{"formula": "gas-phase dissociative ionization e⁻ + VO(OMe)2 → VO(OMe) + OCH3⁺ (rearranged) + 2 e⁻", "xc": "PBE0-D3(BJ)//ωB97X-D3(BJ)", "remark": "not checked against measurements", "E_th (thermochemical, 0 K) [eV]": 11.47}
{"formula": "a regular O atom near the interface of amorphous Al2O3 on β-Ga2O3(-201)", "case": "3.4 Å into the amorphous Al2O3 from interface 2, total charge +1, reaction: O-H → H on another O, sought towards the channel's middle", "xc": "r2SCAN + transition-state theory with a kT/h prefactor", "remark": "one path at one site in one model; the products have a lower arrangement; not checked against measurements", "base-10 logarithm of the reverse rate constant (s⁻¹) including zero-point energy at 125 °C": 10.9, "base-10 logarithm of the reverse rate constant (s⁻¹) including zero-point energy at 400 °C": 11.9}
{"formula": "gaseous C5F10O", "case": "name: perfluoro(3-methyl-2-butanone)", "xc": "r2SCAN-D4//ωB97X-D3(BJ)", "remark": "this method's mean absolute error is over its lab check's limit", "ionization energy without geometry relaxation [eV]": 11.12, "EA_ad [eV]": 1.70}
{"formula": "the gas-phase dissociation CHBrI2⁻ → CHI2 + Br⁻", "xc": "ωB97M-V//ωB97X-D3(BJ)", "remark": "not checked against measurements", "dissociation energy (T = 0 K) [eV]": 0.63}
{"formula": "Si(001)-2x1:Cl", "case": "reaction SiH3(g) + Cl* → SiH3Cl(g) (abstraction by a radical) at a surface Ge atom next to Ge, surface cell area 2.36 nm²", "xc": "RPBE//r2SCAN+rVV10", "remark": "not checked against measurements", "precursor-state adsorption energy before reaction (negative = bound) [eV]": 0.06, "ΔE_rxn from the separated reactants to the separated products [eV]": -1.25, "E(adsorbed products) − E(separated reactants), before desorption [eV]": -1.14, "energy required to desorb the gaseous product [eV]": -0.10}
{"formula": "Se-site As in free-standing 1T-ZrSe2 single layer", "xc": "dielectric-dependent range-separated hybrid r2SCAN", "remark": "depends on the cell's size; such values missed their lab check", "(+/2+) double donor level above the valence band [eV]": 0.14, "(+/2+) double donor level below the conduction band [eV]": 1.68, "ε(+2/+1) − E_vac [eV]": -6.35}
{"formula": "hydroxylated monoclinic HfO2(-111), with 2.3 terminal OH and 2.3 bridging OH per nm², after replacing 3.1 OH per nm² by Br", "case": "reaction OH(surface) + HBr(g) → Br(surface) + H2O(g), 1.31 nm² cell", "xc": "r2SCAN+rVV10", "remark": "not checked against measurements", "average reaction energy from zero to this coverage [eV]": -0.48, "mean ΔE_rxn from 1.5 nm⁻² up to this coverage [eV]": -0.30}
{"formula": "gas-phase fragmentation of the loose ion–neutral complex GeCl2(NH3)⁻ to Cl⁻ + GeCl(NH3)", "xc": "ωB97M-V//ωB97X-D3(BJ)", "remark": "not checked against measurements", "dissociation energy (T = 0 K) [eV]": 1.44}
{"formula": "W5Si3", "sg": "No. 140", "case": "Va(Si) defect, Si 4a site", "xc": "LAK + defect scattering theory", "remark": "not checked against measurements; spin-orbit coupling would change it", "isotropic average of the dilute-limit defect resistivity per at.% [μΩ cm per at.%]": 16.3}
{"formula": "a-SiO2 (1 OH per 6 Si, Si36O75H6 supercell)", "case": "reaction Si-OH + NH3 → Si-NH2 + H2O of one molecule with one Si-OH bond, for a single site chosen for its low-energy transition state, bond length 1.61 Å, the Si under attack bound to 4 O and the departing O to 1 H and 1 Si at 125° to that bond", "xc": "PBE0-D3(BJ) on r2SCAN+rVV10 geometries", "remark": "the same calculation in r2SCAN+rVV10 missed its lab check on reaction energies; the glass is a bond-switching model", "reaction energy E_rxn (w.r.t. the isolated molecule and bare glass, by-product outgassed, negative if downhill) [eV]": 0.50}
{"formula": "bond scission of adsorbed SiHN(CH3)2 that gives N(CH3)2* and SiH* on the Si-terminated (111) surface of CoSi2", "xc": "rev-vdW-DF2", "nitrogen-silicon distance in the activated complex (bond being broken) [Å]": 2.40, "ν_imag of the transition state (magnitude, slab frozen) [1/cm]": 78, "net Bader charge on the adsorbate in the activated complex [e]": -0.32, "ZPE(TS) − ZPE(reactant state) [eV]": -0.04}
{"formula": "single Mo impurity in organosilicate low-k glass (SiCOH) with one methyl group for each three Si", "case": "charge state +2, averaged over the lowest-energy site in each cell", "xc": "r2SCAN", "remark": "the glass is a bond-switching model", "net atomic charge of Mo from Bader analysis [e]": 1.48, "net spin moment [Bohr magnetons]": 4}
{"formula": "glassy InGaZnO4", "case": "O atom (bonded to 1 In, 1 Ga and 2 Zn; 2.85 Å from the defect) at interstitial H (charge -1; as a hydroxyl; nearest metals Zn at 2.4 Å, Zn at 2.5 Å, In at 2.6 Å, Zn at 3.0 Å and Ga at 3.4 Å)", "xc": "r2SCAN", "remark": "not checked against measurements; a learned potential made the glass; metals trap two of the electrons, and in HSE06 such forms are almost never as stable as charge +1; without the cell's charged background, about 0.2 eV higher per unit of positive charge; with the core hole its sign may differ", "O 1s XPS binding energy shift (initial-state approximation) referenced to the mean of all O sites in the defect-free film [eV]": 0.15, "defect-induced initial-state shift in the O 1s binding energy of the same atom [eV]": -0.44}
{"formula": "the gas-phase reaction In(tfac)3 → In(tfac)2 + tfac", "case": "tfac: trifluoroacetylacetonato", "xc": "a collision-limit estimate on ωB97M(2)//PBE0-D3(BJ)", "remark": "not checked against measurements", "upper bound on log10(k∞/s⁻¹) at 200 °C": -21.1, "upper bound on log10(k∞/s⁻¹) at 300 °C": -13.7, "upper bound on log10(k∞/s⁻¹) at 400 °C": -8.5}
{"formula": "pristine (001) facet of C54-type TiSi2", "case": "Si atom (bonded to H and 3 Cl) of intact adsorbed SiHCl3, at a coverage of 0.64/nm²", "xc": "RPBE ΔSCF on r2SCAN+rVV10 geometries", "remark": "its lab check passed, but had no case like this; the thin slab distorts; the surface is metastable, as it has a lower form; at best metastable, as a reacted form is lower", "Si 2p3/2 core-level binding energy relative to E_F (calibrated against one experimental peak) [eV]": 102.97, "XPS chemical shift of Si 2p3/2 from the substrate component [eV]": 3.89}
{"formula": "bare Mo(110) versus amorphous SiO2 with 4.1 OH per nm²", "case": "initial uptake of MoOCl4 after the inhibitor pyridine (100 Pa; a full layer wherever it stays), precursor at 10 Pa", "xc": "transition-state theory on optB88-vdW//r2SCAN+rVV10 (no better than guessing on published processes)", "remark": "r2SCAN+rVV10 missed its lab check on sticking probabilities; first steps on ideal surfaces, not a film's selectivity; one patch of a glass that a learned potential made; the limits are for a further step that takes 1 s or no time; the slab has a lower form; this approach missed its lab check on selectivity; uptake on Mo(110) may be too high", "lower limit of log_10[R_uptake(Mo(110))/R_uptake(SiO2)] at 550 °C": -2.4, "maximum log10 ratio of uptake rates, Mo(110) over SiO2, at 550 °C (upper bound)": 2.4}
{"formula": "amorphous multicomponent oxide with In, Ga and Zn cations in a mole ratio of 2:1:2", "case": "O atom (bonded to 3 In and 1 Zn; 3.23 Å from the defect) at interstitial H (charge -1; as a hydroxyl; nearest metals In at 2.6 Å, In at 2.6 Å, Zn at 2.7 Å, Zn at 2.8 Å and Zn at 3.0 Å)", "xc": "r2SCAN", "remark": "such values missed their lab check; a learned potential made the glass; it may ionize in a larger cell; metals trap two of the electrons, and in HSE06 such forms are almost never as stable as charge +1; includes a lasting rearrangement of the glass", "¹⁷O QCC (C_Q) [MHz]": 3.56, "EFG asymmetry parameter η": 0.28}
{"formula": "interstitial H in amorphous In-Ga-Zn oxide (In:Ga:Zn = 5:1:3)", "case": "168-atom sample no. 3, Fermi level at the conduction band minimum, against ½H2", "xc": "HSE06 (relaxed in HSE06)", "remark": "a learned potential made the glass; not checked against measurements; includes a lasting rearrangement of the glass", "ΔE_f of OH adjacent to two trapped electrons at its lowest-energy site (q = -1) [eV]": 0.65}
{"formula": "clean InP(001)-2×4 with mixed dimers", "case": "reaction Si2H6(g) → SiH3* + SiH3* (dissociative adsorption; SiH3 goes to the P atom and SiH3 to the In atom) at the two atoms of one dimer (bare In and bare P), 2.77 nm² cell", "xc": "transition-state theory on rev-vdW-DF2//r2SCAN+rVV10", "remark": "r2SCAN+rVV10 missed its lab check on barriers", "log10 of the rate in s⁻¹ per unoccupied site for gas-phase reactant at 1 Torr crossing the barrier at 400 °C": -3.5, "log10 of the rate in s⁻¹ per unoccupied site for gas-phase reactant at 1 Torr crossing the barrier at 550 °C": -2.5, "log10 of the rate in s⁻¹ per unoccupied site for gas-phase reactant at 1 Torr crossing the barrier at 700 °C": -1.7, "log10[k(400 °C)/s⁻¹], starting from the adsorbed state": 5.3, "log10[k(550 °C)/s⁻¹], starting from the adsorbed state": 6.5}
{"formula": "RuAl", "sg": "Pm-3m", "case": "in shear on (001) along [100], other stresses relaxed", "xc": "r2SCAN", "remark": "this method missed its lab check; in r2SCAN an instability sets in before the peak", "ideal shear strength (first maximum of the true stress) [GPa]": 23.7, "theoretical shear strength normalised by the shear modulus": 0.177}
{"formula": "Ru(0001), with a quarter layer of O in hcp hollows (2×2)", "case": "Hf atom (in C11H13Hf; bonded to 11 C, and to O of the surface) of reacted HfCp2Me2 (split into C11H13Hf (on O) and CH3 (on Ru)), coverage 0.99 per nm²", "xc": "PBEsol ΔSCF on r2SCAN+rVV10 geometries", "remark": "its lab check passed, but had no case like this; its calibration, in a metal, may not carry over; other products may be lower; less sure for a transition metal in a compound", "Hf 4f7/2 core-level binding energy relative to E_F (calibrated against one experimental peak) [eV]": 15.40}
{"formula": "loss of one Br atom from adsorbed SiBrI3 to the surface, forming SiI3* and Br*, on Si-terminated NbSi2(10-12)", "xc": "harmonic transition-state theory on optB88-vdW//rev-vdW-DF2", "remark": "the same calculation in rev-vdW-DF2 missed its lab check on barriers; the path may rise further; it probably has a faster way to split; only an estimate, as no saddle converged; further bonds break past the saddle", "200 °C forward rate constant, log10(k/s⁻¹)": 10.4, "300 °C forward rate constant, log10(k/s⁻¹)": 10.7, "400 °C forward rate constant, log10(k/s⁻¹)": 10.9, "300 °C reverse rate constant per site at unit coverages, log10(k/s⁻¹)": -2.0, "log10 γ at 300 °C, γ = reaction probability per gas-surface collision": 0.0}
{"formula": "vacuum-separated HfO2 (001) slab containing 6 cation planes and constructed from the non-centrosymmetric orthorhombic structure (space group Pca2_1)", "case": "1×2 slab, polar direction c, coverage of 2 OH⁻ (positive face) and 2 H⁺ (negative face) per 52 Å² cell, 1 substitutional Ce per cell on the Hf sublattice in the positive face's first cation plane", "xc": "one-shot HSE06 on r2SCAN+rVV10 orbitals and geometries", "remark": "the same calculation in r2SCAN+rVV10 missed its lab check; includes a lasting rearrangement of the host with the dopants in the middle", "segregation energy from the film's middle (negative if favorable) [eV per Ce]": -0.712}
{"formula": "amorphous multicomponent oxide with In, Ga and Zn cations in a mole ratio of 4:1:1", "case": "48 In atoms, melt-quench model no. 2, without defects", "xc": "r2SCAN", "remark": "not checked against measurements; a learned potential made the glass", "width (standard deviation) of the distribution of initial-state 1s shifts over indium atoms [eV]": 0.27, "most negative In 1s core-level binding-energy shift from the average (initial-state approximation) [eV]": -0.66, "highest initial-state In 1s core-level shift (CLS) with respect to the atoms' mean binding energy [eV]": 0.66}